| crystal | space group | case | theory | remark | result |
|---|---|---|---|---|---|
| ZnInGaO4 | R3m | Li on Zn's site, ordered model, charge -1, no free-carrier scattering, averaged over directions | HSE06 (partly with r2SCAN force constants) + T-matrix and Boltzmann transport | the same calculation in r2SCAN missed its lab check on dopants that give free carriers; the defect's scattering is probably a little low; the real, disordered material conducts heat much less well | critical defect concentration for a 10% drop in κ<sub>L</sub> at room temperature 9.9e+19 cm⁻³ |
| 4H-silicon carbide | - | hafnium on the silicon site (Hf<sub>Si</sub>), 4H stacking, uncharged defect on the k site of the Si sublattice, mean over directions | r2SCAN + T-matrix and Boltzmann transport | this method missed its lab check | critical defect concentration for a 10% drop in κ<sub>L</sub> at room temperature 1e+18 cm⁻³; critical defect concentration for a 50% drop in κ<sub>L</sub> at room temperature 3.1e+19 cm⁻³ |
| diamond (carbon) | - | nitrogen at an interstitial site (N<sub>i</sub>), defect charge +1, carrier-phonon scattering not included | r2SCAN + T-matrix and Boltzmann transport | this method missed its lab check on dopants that give free carriers | critical defect concentration for a 10% drop in κ<sub>L</sub> at room temperature 1e+18 cm⁻³; critical defect concentration for a 50% drop in κ<sub>L</sub> at room temperature 1.5e+19 cm⁻³ |
| α-alumina | R-3c | hafnium on the aluminum site (Hf<sub>Al</sub>), q = +1, without phonon-carrier scattering, orientational average | r2SCAN + T-matrix and Boltzmann transport | this method missed its lab check on dopants that give free carriers; the defect's scattering is probably a little low; may not be converged in the phonon mesh | critical defect concentration for a 10% drop in κ<sub>L</sub> at room temperature 1.3e+19 cm⁻³; critical defect concentration for a 50% drop in κ<sub>L</sub> at room temperature 2.6e+20 cm⁻³ |
| rocksalt magnesium oxide | - | germanium on the magnesium site (Ge<sub>Mg</sub>), neutral charge state | r2SCAN + T-matrix and Boltzmann transport | this method missed its lab check | critical defect concentration for a 10% drop in κ<sub>L</sub> at room temperature 2.9e+19 cm⁻³; critical defect concentration for a 50% drop in κ<sub>L</sub> at room temperature 4.7e+20 cm⁻³ |